DFT results

We ran r2SCAN meta-GGA on K2LiAsO4 (space group No. 61) and found that its ρ is 2.81 g cm⁻³, its decomposition energy (negative if stable) is 57 meV per atom and its cohesion energy is 4.09 eV per atom.

We ran HSE06 hybrid DFT on InGaAsP (space group I212121) and found that its computed energy band gap is 1.3 eV.

We ran Boltzmann equation in r²SCAN on MgZn3O4 (space group No. 186) (temperature: 300) and found that its isotropic average of the lattice thermal conductivity tensor at 300 K (Boltzmann transport, r2SCAN meta-GGA) is 29.46 W/mK, its minimum over directions of the r2SCAN lattice thermal conductivity (LTC) at 300 K is 28.0 W/mK, its max-to-min anisotropy ratio of the phonon thermal conductivity at 300 K from r²SCAN BTE calculations is 1.16, its ⟨Γ/ω⟩ (phonon BTE, r2SCAN, 300 K) is 1.01 % and its proportion of κL due to wave-like phonon tunnelling at 300 K (Boltzmann equation, r2SCAN) is 2.04 %.

We ran r²SCAN+U on CrThAsO6 (space group P-31c) and found that its ρ is 6.97 g cm⁻³ and its decomposition energy (negative if stable) is -8 meV per atom.

When CaLaO2 (space group No. 166) is calculated with r²SCAN, for the best-conducting or the mean polarisation, the photon energy at which the interband ε2 reaches 1 for the best-conducting or the mean polarization is 0.54 eV and the lowest plasmon resonance energy (max-conductivity or avg. polarization) is 2.47 eV.

We ran r²SCAN, on the structure from HSEsol on LiCaBr3Cl2 (space group No. 62) and found that its ε∞ (r2SCAN) is 4.17.

We ran r2SCAN meta-GGA on HfTiO4 (space group No. 141) and found that its modulus of rigidity (G) is 49 GPa and its E is 137 GPa.

We ran GGA-PBEsol on YBO3 (space group No. 167) and found that its magnetization M is 0.0 μ_B/atom.

We ran HSE06 with spin-orbit coupling on BiAsSe2S (space group No. 160) and found that its uniaxial spin fraction at the CB edge (HSE06) is 50 %, its CB-edge spin splitting Δc from HSE06 is 102 meV, its HSE06+SOC band gap is 0.32 eV, its fraction of the valence-band-edge spin texture along a single axis (HSE06) is 50 %, its VB-edge spin splitting Δv from HSE06 is 120 meV and its linear spin-splitting coefficient at the valence band maximum (HSE06) is 1.87 eV Å.

We ran G0W0@r²SCAN on 1T-TiSe2 (space group P-3m1) and found that its inelastic lifetime τ of 2 eV holes in the G0W0 approximation is 6.8 fs and its inelastic mean free path (IMFP) of 2 eV holes from G₀W₀ is 3.3 nm.

We ran isotropic Eliashberg theory in r²SCAN on ScTi3N3 (space group No. 8) (spin-orbit: if heavy) and found that its isotropic Eliashberg Tc (r2SCAN, SOC-corrected where applicable) is 0.2 K.

We ran r²SCAN+rVV10 on Ba2Sn4Te5Se (space group P-3m1) and found that its atomic volume is 34 Å³/atom.

We ran r²SCAN+rVV10 on the (20-1) surface of BS (space group C2/m) and found that its specific surface energy is 0.1 J/m^2.

We ran r2SCAN meta-GGA on LiLa2O3 (space group Immm) and found that its atomic volume is 14 Å³/atom.

We ran optB86b-vdW on LaSb3Te6 (space group No. 160) and found that its atomic volume is 34 Å³/atom.

We ran r²SCAN, for the best-conducting or the mean polarisation on SrMgCoH6 (space group No. 129) (remark: above a zero of ε1 at 0.40 eV that is too damped to count) and found that its lowest plasmon resonance energy (max-conductivity or avg. polarization) is 13.72 eV.

We ran r2SCAN meta-GGA on YMgScS4 (space group No. 74) and found that its atomic volume is 23 Å³/atom.

When wurtzite BeSe is calculated with MPB, on r²SCAN+rVV10 with the gap of HSE06, the shortest wavelength with anomalous dispersion in a waveguide is 572 nm.

We ran AMSET without the carriers' screening of phonons (r²SCAN's bands fitted to HSE06's, with spin-orbit coupling) on WTe2 (space group No. 194) (temperature: 600, bands: hse06, carriers: holes, doping: 19) and found that its Seebeck coefficient calculated with AMSET at 600 K and a hole concentration of 10¹⁹ cm⁻³ is 433 μV K⁻¹, its AMSET power factor S²σ at optimal hole doping at 600 K is 52.6 μW/(cm K²), its maximum p-type power factor along the best axis at 600 K from AMSET is 69.2 μW/(cm K²), its p-type power factor anisotropy at 600 K (AMSET, best-axis peak over worst-axis value at the same doping) is 3.5 and its dimensionless figure of merit at 600 K, optimized over hole concentration, for an assumed phonon thermal conductivity is 1.68.

We ran r2SCAN meta-GGA on Fe2Ga3N5 (space group No. 44) and found that its modulus of rigidity (G) is 86 GPa and its E is 223 GPa.

When Zr5Sb3 (space group No. 193) is calculated with r2SCAN meta-GGA (remark: the magnetic order is undecided), the magnetization M is 0.2 μ_B/atom.

When AgCu3O2 (space group No. 214) (temperature: 600, bands: hse06, carriers: electrons, doping: 19) is calculated with r²SCAN's bands fitted to HSE06's (with spin-orbit coupling), the energy gap Eg of the band structure used, at the HSE06+SOC level is 1.56 eV.

When KMoSbO5 (space group No. 14) is calculated with the Bethe-Salpeter equation (on r²SCAN's bands, from G0W0's gap), the computed energy of the lowest optically active exciton (with Eg from G0W0) is 4.39 eV.

We ran r²SCAN+rVV10 on BeGa2S4 (space group No. 82) and found that its bulk elastic modulus is 62 GPa.